Computed values

- hydroxyl-terminated monoclinic HfO₂ (1̄11) (terminal OH: 2.3 nm⁻², bridging OH: 2.3 nm⁻², H₂O: 2.3 nm⁻²), surface Hf atom (bonded to 6 O, and to O of the adsorbate; 2.0 Å below the adsorbate-free surface's top heavy atom) beside intact adsorbed MeOH, 0.76 nm⁻² coverage: PBEsol ΔSCF on r2SCAN+rVV10 geometries (remark: its lab check passed, but had no case like this; its calibration, in a metal, may not carry over; less sure for a transition metal in a compound) core-level Hf 4f7/2 binding energy (from the vacuum level of the adsorbate-free surface, calibrated to one measured line) 20.76 eV
- amorphous Ga-Zn oxide (Ga:Zn = 5:1), O atom (bonded to 3 Ga and 1 Zn; 3.95 Å from the defect) at an O vacancy with one H 2.9 Å away (charge -1; as H on metal; the missing O was bonded to 3 Ga; the metals nearest to the vacant site are Ga at 1.6 Å, Ga at 1.6 Å, Ga at 2.1 Å, Ga at 3.4 Å and Ga at 3.4 Å): DFT-r2SCAN (remark: not checked against measurements; a learned potential made the glass; metals trap two of the electrons; without the cell's charged background, about 0.2 eV higher per unit of positive charge; with the core hole its sign may differ) initial-state O 1s binding-energy shift (relative to its element's mean in the defect-free film) -0.11 eV, initial-state O 1s binding-energy shift (relative to the same atom without the defect) -0.05 eV
- P substituting for W at the tetragonal WSi₂(110)/N-terminated TiN(111) coincidence interface, substitutional solute on the W sublattice at 0.5 Å from the interfacial plane, 0.71 nm² per solute, 4:9 supercell matching, rotation 0.2°, in-plane strain in TiN of 1.2% and 0.4%: DFT-r2SCAN (remark: not checked against measurements; an idealized interface, with no sites tried inside the TiN) segregation energy from a substitutional site in bulk WSi2 (negative if bound) -3.82 eV
- wurtzite gallium nitride in P6₃mc, manganese dopant on a gallium site neighboring a tin dopant on a gallium site, charge 0, spin 5/2, about C1 symmetry, nucleus: Ga with 4 N at 1.90 to 1.98 Å, 3.23 Å from the atom with the most spin, the lower in isotropic coupling's size of 2 such: DFT-HSE06 quadrupole coupling eQVzz/h of ⁶⁹Ga 16.0 MHz, field-gradient asymmetry η 0.81, net spin on the atom (in its Voronoi cell) 0.008 electrons, net s spin on the atom (in its PAW sphere) 0.002 electrons, net p spin on the atom (in its PAW sphere) 0.004 electrons, net d spin on the atom (in its PAW sphere) 0.002 electrons
- elementary step Ru(acac)2(CO)₂* → Ru(CH₃C(O)CHC(CH₂)O)(acac)(CO)₂* + H* on Ru(0001) with 15.7 Zn nm⁻² preadsorbed, 1.59 nm² cell, acac: acetylacetonate: harmonic transition-state theory on RPBE//rev-vdW-DF2 (remark: may be too fast, as any rise to the separated fragments isn't counted) log10 of the reaction probability per collision from the gas (300 °C) -33.2
- perovskite BaZrO₃ supercell of 8 formula units with 2 Zr replaced by In and 1 O removed, lowest-energy supercell configuration found, free of stress, orthorhombic Pmm2, pseudocubic cell edges a ≤ b ≤ c, single domain at 0 K, clamped cell: DFT-PBEsol (remark: the same calculation in r2SCAN+rVV10 missed its lab check; the cell is polar, so this may be a frozen ferroelectric's response) mean static permittivity 40.9, static permittivity along a 37.8, static permittivity along b 47.5, static permittivity along c 37.2
- gaseous Ir(cyclo[CH2CH2CHCHCH2CHCHCH])Cp: ωB97M-V//ωB97X-D3(BJ) ground-state spin multiplicity 2
- amorphous Ta2O5 with 4.7 OH per nm², O atom (in C3H7AlO; bonded to C and Al) of the adsorbed product of the step O-H* + O-AlMe(OiPr)* → (O)2Al(OiPr)* + CH4 (earlier: AlMe2(OiPr) monomer binds at O-H and loses Me as CH4), coverage 0.79 per nm²: PBEsol ΔSCF on r2SCAN+rVV10 geometries (remark: its lab check passed, but had no case like this; one small patch, and a learned potential made the glass; the surface is metastable, as it has a lower form; the product may have lower forms) core-level O 1s binding energy (from the vacuum level of the adsorbate-free surface, calibrated to one measured line) 536.16 eV, core-level O 1s binding-energy shift (relative to the substrate's own line) 0.82 eV
- heavily carbon-doped BAs (F-43m, 2.3×10²¹ dopant atoms/cm³ on 6.25% of the boron sites), periodically doped with neutral impurities, r2SCAN cell parameters from before doping, excluding SOC: TASK on r2SCAN geometries (remark: the same calculation in HSE06 missed its lab check) optical effective mass (undoped host with as many electrons in rigid bands) 0.388 m_e, unscreened plasma energy (undoped host with as many electrons in rigid bands) 2.85 eV
- diplatinum silicide in I4/mmm, isolated [110] nanowire with a diameter of 0.8 nm, made, 18 atoms/cell, cell formula Pt₁₂Si₆: DFT-r2SCAN (remark: not checked against measurements) excess energy over the bulk crystal (0 K) 0.869 eV/atom, excess energy per nominal surface area (0 K) 1.79 J/m²
- elementary step MoO₂Br₂* → MoOBr₂* + O* on the Si termination of tetragonal MoSi₂(112) at 7.3 nm⁻² H precoverage, A = 1.24 nm²: harmonic transition-state theory on r2SCAN+rVV10//rev-vdW-DF2 (remark: the same calculation in rev-vdW-DF2 missed its lab check on clean surfaces' barriers; the surface itself rearranges; the layer rearranges into a higher form than its reference, and a lower one may exist; may be too fast, as any rise to the separated fragments isn't counted) log10 of the forward rate constant in s⁻¹ (200 °C) 5.1, log10 of the forward rate constant in s⁻¹ (300 °C) 6.5, log10 of the forward rate constant in s⁻¹ (400 °C) 7.5, log10 of the reaction probability per collision from the gas (300 °C, if the layer doesn't block it) 0.0
- on Rh(100), the step Rh(CH₃C(O)CHC(CH₂)O)(a) → Rh(a) + CH₃C(O)CHC(CH₂)O(a): harmonic transition-state theory on optB88-vdW//rev-vdW-DF2 (remark: the same calculation in rev-vdW-DF2 missed its lab check on barriers; the barrier may be too low, as DFT didn't follow the whole path; an earlier saddle may be higher) log10 of the forward rate constant in s⁻¹ (200 °C) 2.5, log10 of the forward rate constant in s⁻¹ (300 °C) 4.2, log10 of the forward rate constant in s⁻¹ (400 °C) 5.5, log10 of the backward rate constant in s⁻¹ (300 °C, per site at unit coverages) 5.4